{"compound": "VW2", "space_group": "Fmmm", "method": "r²SCAN", "stiffness coefficient c44 [GPa]": 134, "stiffness coefficient c55 [GPa]": 113, "stiffness coefficient c66 [GPa]": 78.3}
{"compound": "orthorhombic La4PtSn3", "space_group": "Pmm2, #25", "method": "r²SCAN", "La 5d orbital occupancy per atom": 2.1, "barycentre of the filled part of the La 5d band referenced to the Fermi energy [eV]": -1.77, "La 4f orbital occupancy per atom": 0.1, "barycentre of the filled part of the La 4f band referenced to the Fermi energy [eV]": -1.47, "Pt 5d orbital occupancy per atom": 9.0, "barycentre of the filled part of the Pt 5d band referenced to the Fermi energy [eV]": -3.02}
{"compound": "tetragonal SrCu2Si2", "space_group": "I4/mmm, #139", "method": "r²SCAN", "volume-normalised absorption cross-section of a small spherical particle in water over 400–700 nm [μm²/μm³]": 20, "volume-normalised absorption cross-section of a small spherical particle in water over 700–1350 nm [μm²/μm³]": 10}
{"compound": "tetragonal Sr2CuFeO3S", "space_group": "P4/nmm, #129", "method": "r²SCAN", "net spin moment [μB/atom]": 0.00}
{"compound": "tetragonal CaCuIn6", "space_group": "P4/mmm, #123", "method": "r²SCAN", "rigidity modulus [GPa]": 16.2, "tensile modulus [GPa]": 43.8, "Poisson ratio": 0.35, "D_calc [g/cc]": 6.55, "bulk modulus B [GPa]": 49.7, "universal anisotropy index A^U": 0.40}
{"compound": "CdH4", "space_group": "P1", "method": "r2SCAN+rVV10", "formation energy [eV atom⁻¹]": 0.07}
{"compound": "LiCd2(SeO3)2(OH)", "space_group": "P21/c", "method": "r²SCAN", "hole effective mass along the b axis [m0]": 4.6, "m*h (3° off [10−1]) [m0]": 5.7, "effective mass of holes at 30° to the bc-plane normal [m0]": 9.8}
{"compound": "Ruddlesden–Popper K3Cd2F7", "method": "r²SCAN", "me* [m0]": 0.55}
{"compound": "tetragonal Y4Rh2IrCu", "space_group": "P4/mmm, #123", "method": "r²SCAN", "remark": "metallic, and in good metals electrons carry most of the heat", "B/G ratio": 3.19, "longitudinal sound velocity [km s⁻¹]": 4.28, "transverse speed of sound [km s⁻¹]": 2.01, "vm [km s⁻¹]": 2.27, "θD [K]": 248, "minimum lattice thermal conductivity [W m-1 K-1]": 0.62}
{"compound": "orthorhombic Y2InBi", "space_group": "Cmcm, #63", "method": "r2SCAN+rVV10", "⟨q_Bader⟩(Y) [e]": 1.63, "⟨q_Bader⟩(In) [e]": -1.50, "⟨q_Bader⟩(Bi) [e]": -1.77}
{"compound": "triclinic HfZr6Zn2", "space_group": "P-1, #2", "method": "r²SCAN", "EFG tensor eigenvalue Vzz for Hf [×10²¹ V/m²]": 7.84, "EFG asymmetry parameter η at the Hf site": 0.90, "modulus of the hafnium nuclear quadrupole coupling e²Qq/h [MHz]": 639, "highest ν_NQR(Hf) [MHz]": 125, "EFG tensor eigenvalue Vzz for Zn [×10²¹ V/m²]": 1.27, "EFG asymmetry parameter η at the Zn site": 0.33}
{"compound": "hexagonal Nb3SnB2", "space_group": "P63/mmc, #194", "method": "r²SCAN", "⟨q_Bader⟩(Nb) [e]": 1.23, "⟨q_Bader⟩(Sn) [e]": -0.61, "⟨q_Bader⟩(B) [e]": -1.53}